1. amorphous In-Zn oxide (In:Zn = 1:5), Zn atom (neighbours O at 1.91, 1.94 and 2.03 Å; H at 1.65 Å; nearest metal Zn at 2.86 Å; 1.65 Å from the defect) at interstitial H (charge -1; as H on metal; nearest metals Zn at 1.7 Å, Zn at 1.7 Å, Zn at 2.1 Å, Zn at 2.6 Å and In at 3.1 Å): HSE06 on r²SCAN geometries (remark: such values missed their lab check; a learned potential made the glass; usually not the lowest form at this charge) zinc-67 quadrupolar coupling C_Q -19.0 MHz, electric field gradient asymmetry parameter 0.60
2. amorphous indium-zinc oxide (1:2 In:Zn), Zn atom (bonded to 5 O; to 4 O without the defect; 2.68 Å from the defect) at an O vacancy (charge +2; the missing O was bonded to 2 In and 2 Zn; nearest metals Zn at 2.2 Å, In at 2.5 Å, In at 2.6 Å, Zn at 2.7 Å and Zn at 3.1 Å): HSE06 on r²SCAN geometries (remark: such values missed their lab check; a learned potential made the glass) zinc-67 quadrupolar coupling C_Q -23.1 MHz
3. amorphous oxide with a metal composition of In:Ga:Zn = 2:3:1, Zn atom (bonded to 5 O at 1.96 to 2.47 Å), defect-free, quenched sample 8: r2SCAN meta-GGA (remark: such values missed their lab check; a learned potential made the glass) zinc-67 quadrupolar coupling C_Q -6.0 MHz, electric field gradient asymmetry parameter 0.77
4. amorphous gallium-zinc oxide (1:2 Ga:Zn), Zn atom (bonded to 4 O; 2.56 Å from the defect) at an O vacancy (charge +2; the missing O was bonded to 1 Ga and 2 Zn; nearest metals Zn at 2.3 Å, Zn at 2.6 Å, Ga at 2.9 Å, Zn at 3.1 Å and Zn at 3.1 Å): LAK on r²SCAN geometries (remark: such values missed their lab check; a learned potential made the glass) zinc-67 quadrupolar coupling C_Q 17.8 MHz